formula; method; remark; exchange rate per path with a surface atom at 25 °C [s⁻¹]; exchange rate per path with a surface atom at 100 °C [s⁻¹]; exchange rate per path with a surface atom at 250 °C [s⁻¹]; exchange rate per path with a surface atom at 400 °C [s⁻¹]
single Cu adatom on Cu(110) with the in-plane lattice compressed by 1.5% in both directions; transition-state theory on PBEsol with r2SCAN+rVV10's prefactor; "not checked against measurements; the prefactor is assumed, and may be tenfold off"; 3.9e+06; 5.8e+07; 1.2e+09; 6.8e+09